Simulation summary

Calculations on rhombohedral SnHgAs₂ (space group R3̄m) with r2SCAN+rVV10 yield a relative energy of the chalcopyrite phase of -98 meV/atom.